crystal  space group  system  theory  remark  result
surface decomposition of CH3CO* to CH2CO* + H* on the Si termination of CoSi2(111)  -  -  optB88-vdW//rev-vdW-DF2  not checked against measurements  reaction energy at infinite separation of the adsorbed species 0.22 eV
zircon (ZrSiO4)  -  F incorporated on the O sublattice paired with interstitial H (F_O–H_i), charge -1, C1 symmetry, atom: the defect's F, with 1 Si, 1 H, 2 Zr and 1 O as neighbours  r2SCAN  a nearby empty level may soften the modes too much  Einstein frequency along the stiffest axis (all other atoms fixed) 409 cm^-1; single-atom vibrational frequency along the axis of intermediate stiffness with all other atoms frozen 345 cm^-1; lowest principal Einstein frequency of the atom with the rest of the lattice held fixed 294 cm^-1
the gas-phase ion-pair formation e⁻ + Mn(OH) → Mn⁺ + OH⁻ + e⁻  -  -  B2GP-PLYP-D3(BJ)//ωB97X-D3(BJ)  not checked against measurements  E_th (thermochemical, 0 K) 8.83 eV
α-AlF3(11-20)  -  vacancy left by removing a top Al atom (originally bonded to 5 F) and 3 F, 1.39 nm^2 surface supercell  r²SCAN+rVV10  not checked against measurements  change in energy once the other metal atoms can change sites -0.94 eV
gallium–lead neutral-atom pair in isolation  -  energies in the center-of-mass system, classical scattering by the repulsive branch of the lowest state identified  scalar-relativistic CCSD(T)  not checked against measurements  elastic momentum-transfer cross section Q_m at 100 eV 4.85 Å²; elastic momentum-transfer cross section Q_m at 300 eV 3.17 Å²
InGaZnO4 with an amorphous structure  -  O atom (bonded to 1 In and 2 Ga; 3.17 Å from the defect) at an O vacancy holding one H (charge +1; as H on metal; the missing O was bonded to 3 In and 1 Ga; nearest metals In at 1.9 Å, In at 2.1 Å, Ga at 2.4 Å, In at 2.4 Å and Ga at 3.3 Å)  r2SCAN  not checked against measurements; a learned potential made the glass; includes a lasting rearrangement of the glass; without the cell's charged background, about 0.2 eV higher per unit of positive charge; with the core hole its sign may differ  initial-state oxygen 1s core-electron binding energy minus its mean value in the film without defects 0.22 eV; initial-state contribution to the O 1s binding energy shift, referenced to the same atom with no defect present -0.02 eV
GaSb  F-43m  intrinsic stacking fault on (111), under 2% tensile biaxial strain in the plane, repeated every 49 Å  r2SCAN  not checked against measurements  calculated BGN 0.050 eV; valence band maximum relative to that of the perfect crystal 0.044 eV; conduction band minimum relative to that of the pristine bulk -0.005 eV
dissociative attachment of a free electron to AlFI2 (gas phase, products AlFI⁻ and I)  -  -  CCSD(T)//ωB97X-D3(BJ)  not checked against measurements  E_th (thermochemical, 0 K) 0.95 eV